DFT results

Crystal; Space group; Functional; Remark; Relative energy E_rel (reference: P312 ordering) [meV/atom]
Cu-Pd-Au compound CuPdAu7; P-31m; r2SCAN; doubtful; 7.918